Calculated properties

We ran hybrid DFT (HSE06) on a neutral P-on-Ga antisite in GaAl2P3 [P3m1] (24-atom cell) and found that its calculated largest spacing between adjacent energy levels near the Fermi level is 0.805 eV and its calculated E_gap (HOMO-LUMO) is 0.000 eV. We ran MACE-MPA-0 (machine-learned potential) on the (11-20) surface of WCo [P-6m2] (6.7 Å film) and found that its surface energy is 2.7 J/m2. When rutile iridium oxide(100) (4.5 Å thin film) is calculated with vdW-DF-cx, the near-Fermi-level density of states (DOS, window half-width ≈ 0.2 eV) is 0.871 states/eV per atom. When TiW4(001) [C2/m, no. 12] (8.2 Å thin film) is calculated with DFT (PBE) (remark: doubtful: it includes the strain energy of another functional's geometry), the surface energy is 3.7 J/m2. When Fe2PtNi3 [P4/mmm, no. 123] is calculated with DFT (PBEsol), the bulk modulus is 225 GPa. We ran rSCAN on Ga2AlAs3(100) [Imm2, no. 44] (10.1 Å thin film) (remark: doubtful: it includes the strain energy of another functional's geometry) and found that its surface energy is 0.8 J/m2. When a neutral missing Ga atom (site 1 of 2) in ordered Ga0.75Al0.25Sb [Pmm2, no. 25] (vs. pure elements, 32 atoms/cell) is calculated with DFT-LDA (remark: doubtful), the defect formation enthalpy ΔH_f is 2.2 eV. When Ge2Si5 [Cm, no. 8] is calculated with DFT (PBEsol), the unit-cell edge length a is 16.95 Å, the unit-cell parameter b is 3.900 Å and the cell length c is 9.527 Å. When the (100) surface of matlockite (PbFCl) [P4/nmm] (10.2 Å film) is calculated with PBE+SOC, the valence band maximum below the vacuum level is 6.4 eV. When trigonal barium disilicide(11-20) (10.1 Å thin film) is calculated with DFT-LDA, the vacuum work function is 3.4 eV. We ran DFT (PBEsol) on a neutral Si antisite on the Ta site (site 1 of 3) in TaSiC2 [P3m1, no. 156] (supercell size: 36 atoms) and found that its near-Fermi-level density of states (DOS, window half-width ≈ 0.4 eV) is 0.336 states/eV per atom. When ordered Hf0.5Zr0.5S2(100) [I-4m2, no. 119] (5.1 Å thin film) is calculated with SCAN (remark: doubtful: it includes the strain energy of another functional's geometry), the surface energy is 0.3 J/m2. We ran HSE06@PBE on a 2D form of ordered W0.5Mo0.5S2 [C2/m, no. 12] (2-layer-thick film) and found that its CBM depth below vacuum is 3.7 eV. We ran DFT (PBE) on the (001) surface of In [I4/mmm] (13.9 Å film) and found that its near-Fermi-level density of states (DOS, window half-width ≈ 0.2 eV) is 0.458 states/eV per atom. We ran PBE+D3(BJ) on In substituting for Si (site 2 of 2) in 4H-SiC [P63mc] (1 in 16) (remark: doubtful: it includes the strain energy of another functional's geometry) and found that its substitution energy E_sub is 4.4 eV. When PtCoO2 [R-3m, no. 166] is calculated with DFT (PBEsol), the Fermi-surface average of v_F is 6.388 10⁵ m/s.